Formula  Space group  Case  Functional  DOS within ~0.4 eV of E_F [states/eV per atom]
ZrNb₂Si₂C₅  P3m1, No. 156  nitrogen substitutional on carbon (next to 3 Nb and 1 Si), 1 in 20  DFT (PBEsol)  0.298